r²SCAN+rVV10 predicts that AgCdAlTe3 (No. 20) has an enthalpy of formation of -0.43 eV per atom. r²SCAN gives CuIn31O32 (No. 107) an enthalpy of formation of -1.50 eV per atom. HSE gives Hg3BeSe4 (No. 121) an enthalpy of formation of -0.45 eV per atom. r²SCAN+rVV10 predicts that Pd3Sn2Sb (Cmcm) has an enthalpy of formation of -0.49 eV per atom. GGA-PBEsol gives TiNb7 (No. 139) an enthalpy of formation of 0.02 eV per atom. HSE06+D3 predicts that beta-indium monoselenide (No. 194) has an enthalpy of formation of -0.59 eV per atom. Experiment gives InSe (phase not stated) a formation enthalpy of -118 kJ/mol (298.15 K). r²SCAN+rVV10 gives CsI2 (No. 139) an enthalpy of formation of -1.20 eV per atom. r²SCAN predicts that ordered GaAs0.25P0.75 (No. 215) has an enthalpy of formation of -0.50 eV per atom. rev-vdW-DF2 gives 1T-niobium ditelluride an enthalpy of formation of -0.42 eV per atom. r²SCANh predicts that La3BiO6 (No. 148) (spin-paired calculation) has an enthalpy of formation of -3.06 eV per atom. r²SCAN predicts that ScHf2Sb (No. 82) has an enthalpy of formation of -0.53 eV per atom. vdW-DF-cx predicts that K2MgGeTe4 (I-42m) has an enthalpy of formation of -0.71 eV per atom.